Computed values

| formula | space group | case | method | remark | result | measured |
|---|---|---|---|---|---|---|
| Ga5Al3P4As4 | P1, No. 1 | on the lattice of In5Al3P4As4 | SevenNet-l3i5+D3(BJ) (machine-learned potential) | - | softest optical mode frequency at q = 0 (negative if unstable) 71.21 1/cm | - |
| InCuSc2O4 | P-6m2, No. 187 | - | PBEsol | - | softest optical mode frequency at q = 0 (negative if unstable) 38.49 1/cm | - |
| Hg2TeS | P-4m2 | on the lattice of Cd2TeS | PBEsol | - | softest optical mode frequency at q = 0 (negative if unstable) 13.72 1/cm | - |
| In2TeO | Ama2, No. 40 | - | MACE-MPA-0 (machine-learned potential) | doubtful: it relaxed to a cell whose proportions differ from the given one's by over 8% | softest optical mode frequency at q = 0 (negative if unstable) -61.28 1/cm | - |
| beta-beryllium oxide | - | +2% biaxial strain in the (001) plane | r²SCAN | - | softest optical mode frequency at q = 0 (negative if unstable) 198.7 1/cm; mean high-frequency relative permittivity 2.880 | unstrained BeO (P63mc): electronic permittivity 2.9 (from n squared) |
| Hf4PtZn | C2/m, No. 12 | - | SevenNet-l3i5 (machine-learned potential) | - | softest optical mode frequency at q = 0 (negative if unstable) 49.41 1/cm | - |
| CaTiO2S | P4/mmm, No. 123 | - | PBE | - | softest optical mode frequency at q = 0 (negative if unstable) -265.7 1/cm | - |
| ScPbSbBr2 | P-6m2 | - | rVV10 | - | softest optical mode frequency at q = 0 (negative if unstable) -89.55 1/cm | - |
| W7Ru | P-4m2 | - | GFN1-xTB (tight binding) | - | softest optical mode frequency at q = 0 (negative if unstable) -53.20 1/cm | - |
| NaLaFeTaO6 | F-43m, No. 216 | - | PET-OMat-S (machine-learned potential) | - | softest optical mode frequency at q = 0 (negative if unstable) -184.8 1/cm | - |
| Fe2GaP | P2_1, No. 4 | - | PET-OMat-S (machine-learned potential) | - | softest optical mode frequency at q = 0 (negative if unstable) 138.3 1/cm | - |
| Ca6PAs3 | R-3m | - | LDA | - | softest optical mode frequency at q = 0 (negative if unstable) 30.36 1/cm | - |
| half-Heusler HfPtSn | - | - | PBE | - | softest optical mode frequency at q = 0 (negative if unstable) 146.4 1/cm; mean high-frequency relative permittivity 16.60; n∞ (orientational average) 4.075; birefringence (ne − no) 0.000 | - |
| MgPbS2 | R3m | - | PET-MAD-S 1.6 (machine-learned potential) | - | softest optical mode frequency at q = 0 (negative if unstable) 33.87 1/cm | - |
| ordered Ge0.75Si0.25 | P-4m2, No. 115 | - | LDA | - | softest optical mode frequency at q = 0 (negative if unstable) 89.39 1/cm | - |
| SrCaTiSnO6 | Pmmm, No. 47 | - | MACE-MPA-0 (machine-learned potential) | - | softest optical mode frequency at q = 0 (negative if unstable) -192.3 1/cm | - |